Calculated properties

| compound | symmetry | functional | energy of mixing from IrPS and RhPS in the P213 structure [meV/atom] |
|---|---|---|---|
| IrRhP2S2 | P2_1, no. 4 | r²SCAN-L | -0.481 |